formula & symmetry & system & theory & result \\
\hline
tetragonal AlGa6Mg & P4/mmm & pressure: 2.5 GPa & HSE06 & atomic volume 17 Å3/atom \\
cubic TiBa6O8 & Fm-3m & - & PBEsol & K_0 85 GPa \\
orthorhombic ordered In0.5Ga0.5Bi & Pmm2 & at the lattice parameters of InGaSb2 & OFR2 & density of states N(E) averaged over approximately E_F ± 0.2 eV 0.382 states/eV per atom; average v_F 10.39 10⁵ m/s \\
hexagonal Zr8Lu & P6/mmm & - & r2SCAN & density of states N(E) averaged over approximately E_F ± 0.2 eV 0.616 states/eV per atom \\